At the r2SCAN meta-GGA level, Ta7Mo (space group Cmmm) (-0.8% biaxial strain in the (010) plane) shows a density of states within about 0.2 eV of the Fermi energy of 1.139 states/eV per atom, an elastic strain energy of 2.043 meV/atom and a ⟨σ∥⟩ (tension positive) of -2.285 GPa.